When SrSi6N8 (Imm2) (shear strain of +4.5% between the [001] and [100] directions) is calculated with PET-OMat-S (machine-learned potential), the energy relative to the unstrained cell is 9.114 meV/atom and the shear stress is 5.168 GPa.